Calculated properties

| Formula | Space group | Method | Resistivity times mean free path along worst axis [×10⁻¹⁶ Ω m²] |
|---|---|---|---|
| YNi2B2C | I4/mmm | r²SCAN | 11.8 |